Computed values

## the reaction 1/2 [Cu(iPr-amd)]2(g) + 1/2 AlH3(N(CH3)3)(g) → Cu(s) + 1/2 AlH2(iPr-amd)(g) + 1/2 HiPr-amd(g) + 1/2 N(CH3)3(g), HiPr-amd: N,N'-diisopropylacetamidine, iPr-amd: N,N'-diisopropylacetamidinate
ωB97M-V with measured sublimation enthalpies results
remark: this method missed its lab check
reaction enthalpy at 298 K: -0.86 eV

## vacancy-compensated layered hexagonal GaN (buckling fixed at zero, 18.8 cation% Mg, 6.25% of N sites vacant), zero stress, one Ga39Mg9N45 special quasirandom structure (SQS)
DFT-PBEsol results
remark: not checked against measurements
a: 3.382 angstrom
lattice constant c: 4.569 angstrom

## bixbyite In2O3, Fe(i), charge state +3, 5 unpaired electrons
PBEsol (partly with r2SCAN force constants) + T-matrix results
remark: not checked against measurements; the defect's scattering is probably a little low; a charged defect's resonance can depend on the cell's size; leaves out scattering by the defect's spin or reorientation; rough, as an atom is too loosely held to be harmonic
lowest phonon resonance frequency (sharp or broad resonance) in the scattering phase shifts: 0.97 THz

## slab model of the orthorhombic Pca21 Hf0.5Zr0.5O2 (111) surface (free-standing, 6 cation layers), polar axis c, Hf and Zr in alternate planes, with 1 × (OH⁻ added on the positive face and H⁺ added on the negative face), doped with 1 Ti for Hf per 45 Å² cell, dopants in the outermost cation layer at the polarization's negative face
one-shot HSE06 on r2SCAN+rVV10 orbitals and geometries results
remark: the same calculation in r2SCAN+rVV10 missed its lab check
energy of Ti segregation from the film's central layers (negative if exothermic): -0.282 eV per Ti

## Ta2N (space group P-31m, trigonal), tungsten interstitial migration
PBEsol on r2SCAN geometries results
remark: not checked against measurements
in-plane migration barrier, (001) plane: 2.01 eV
migration barrier in all three dimensions: 2.28 eV

## wurtzite AlN (space group P6_3mc, hexagonal), Ti(Al)–Zr(Al) complex, ground-state configuration in each charge state
DFT-r2SCAN results
remark: not checked against measurements
minimum principal component of the elastic dipole tensor for q = 0 (positive = expansive): 5.7 eV
second-largest principal component of the elastic dipole tensor for charge state 0 (positive if the defect expands the lattice): 23.5 eV
largest eigenvalue of the defect force-dipole tensor at charge 0 (positive when the defect expands the lattice): 24.1 eV

## Si0.5Ge0.5(100)-(2×1), with one H on each dimer atom, reaction Si-H* + SiCl4 → Si-SiCl3* + HCl (ligand exchange on a hydrogen-ended surface), 1.22 nm² cell
ωB97M-V//r2SCAN+rVV10 with a CCSD(T) cluster correction results
remark: not checked against measurements; one random arrangement of the alloy
energy barrier measured from the adsorbed state: 2.19 eV
ETS relative to separated reactants: 1.81 eV
barrier for the back reaction of the adsorbed products: 1.62 eV
ΔE‡_overall, largest rise from any state to a subsequent one, desorption step included: 2.19 eV

## α-Al2O3, Zn(Al)–H(i) complex, spin magnetic moments of 1 and 0 μB in charge states -1 and -2, respectively
DFT-r2SCAN results
remark: one charge is never the lowest (negative U); the pair isn't bound at some charges; this method missed its lab check
transition level ε(-2/-1) measured from the VBM: 4.53 eV
transition level ε(-2/-1) measured down from the CBM: 2.62 eV